First-principles data

Ba3TiS5 in I4/mcm, Ti vacancy
functional: r2SCAN+rVV10 with HSE06 band edges
remark: further charges may be stable
ZPL energy for electron capture by the -1 charge state: 1.22 eV
Franck-Condon shift dFC for capture of an electron by a center of charge -1: 0.81 eV
average vibrational quantum for electron capture by a centre of charge -1: 24 meV
Huang–Rhys factor S (lower bound, electron capture, q = -1): 33.8
configuration-coordinate crossing-point barrier for electron capture by the -1 charge state: 0.05 eV

Sr3SiO5 in P4/ncc, (101) surface, ending in half a plane of O over O
functional: r2SCAN
surface energy per unit area: 1.00 J/m2

BeNH in P4/nmm, tetragonal
functional: r2SCAN+rVV10
calculated lowest direct bandgap: 3.86 eV

Mg4SnSe6 in Cc, monoclinic, vacant tin site (VSn), in the growth regime where the defect forms most readily
functional: r2SCAN+rVV10 with HSE06 band edges
remark: further charges may be stable
energy of defect formation with the Fermi level at the gap centre: 0.61 eV

4H-SiC, beryllium replacing silicon paired with magnesium replacing silicon (BeSi–MgSi)
functional: HSE06
total magnetisation (charge state 0): 2 μ_B
total magnetisation (charge state -3): 1 μ_B

BaAgSeF in P4/nmm, tetragonal, neutral vacant barium site (VBa), at the Ba-rich extreme
functional: r2SCAN
unrelaxed defect formation energy: 7.83 eV
change in net magnetic moment: 0.0 μ_B

AgCd2AlTe4 in I-42m, tetragonal, fluorine replacing tellurium (FTe)
functional: HSE06
(-/+) defect level above the top of the valence band: 1.24 eV
(-/+) defect level below the bottom of the conduction band: 0.58 eV

bixbyite In2O3 in Ia-3, Al on In's site next to Zn on In's site
functional: HSE06
(-/0) defect level above the top of the valence band: 1.09 eV
(-/0) defect level below the bottom of the conduction band: 1.51 eV

VF3 in C2/c, monoclinic, (100)-oriented surface, terminated by a half-occupied layer of F over F and V, from the bulk band edges
functional: HSE06
electron affinity: 5.11 eV

SrThBr6 in Pmma, Ta on Th's site
functional: r2SCAN+rVV10 with HSE06 band edges
(0/+) defect level above the top of the valence band: 1.52 eV
(0/+) defect level below the bottom of the conduction band: 2.29 eV
(-/0) defect level above the top of the valence band: 2.55 eV
(-/0) defect level below the bottom of the conduction band: 1.26 eV

CsNaTiO3 in Cmcm, orthorhombic, aluminum replacing titanium (AlTi)
functional: r2SCAN with HSE06 band edges
PL band width W(300 K) for electron capture by the 0 state: 0.56 eV

CsTmZnTe3 in Cmcm, orthorhombic, cesium-on-thulium antisite defect (CsTm)
functional: HSE06
remark: further charges may be stable; 4f levels left out
(2-/-) defect level above the top of the valence band: 0.55 eV
(2-/-) defect level below the bottom of the conduction band: 1.54 eV